Calculated properties

YRhC (P42/mmc) (on the lattice of YCoC) was studied in HSE06 hybrid DFT, where its C33 equals 176.2 GPa, its C44 equals 48.50 GPa, its Poisson's ratio (Hill) equals 0.325, its polycrystalline P-wave velocity equals 6.097 km s⁻¹, its v<sub>t</sub> (polycrystal) equals 3.106 km s⁻¹ and its Debye temperature (elastic) equals 414.0 K.
Within rVV10, Ge2 Pt2 Zn1 (P-3m1, no. 164) (pressure: 8 GPa) is found to have a mean density of states in a window of roughly ±0.2 eV centred on E<sub>F</sub> of 0.413 states/eV per atom.
In the lab, Te5 Zr1 (Cmcm) shows an optical gap of 0.03 eV (single crystal, 3e+16 carriers per cm³, low-carrier sample A, absorption onset well above the 6 meV band gap, optical conductivity). Within HSE06+D3(BJ), Te5 Zr1 (Cmcm, no. 63) (uniaxial strain ε = +1.5% along [001]) is found to have a calculated band-gap energy of 0.0 eV.
La2 Mg1 S6 Si1 (R-3, no. 148) was studied in r2SCAN meta-GGA, where its volume equals 21 Å3/atom.
Within DFT (PBEsol), Al1 Cr2 O6 Y1 (R3, no. 146) (R3 configuration, 12% heteroatomic pairs) (remark: not the ground state) is found to have a volume of 10 Å3/atom.
Br2 Cl2 In2 Pb1 (C2/m, no. 12) ((001) in-plane biaxial strain of -1.2%) was studied in DD-r²SCANH, where its calculated band-gap energy equals 2.9 eV.
zinc-blende Si<sub>0.5</sub>Ge<sub>0.5</sub> (F-43m, no. 216) (uniaxial strain ε = -2.4% along [001]) was studied in GFN1-xTB (tight binding), where its energy relative to the unstrained structure equals 3.177 meV atom⁻¹ and its tension-positive uniaxial stress equals -1.784 GPa.
C<sub>4</sub>H<sub>6</sub> (C2/m, no. 12) (-2.25% biaxial strain parallel to (001), zero out-of-plane strain) was studied in SCC-DFTB+LJ (tight binding) (remark: doubtful), where its electron band mass equals 3.71 m_0.